Simulation summary

Calculations on B diffusion along the Σ5 (210)[001] symmetric tilt grain boundary in bcc Mo with DFT-PBEsol (remark: the same calculation in r2SCAN missed its lab check; may depend on the cell's width) yield a segregation energy from its most stable site in bulk Mo (negative if bound) of -3.24 eV.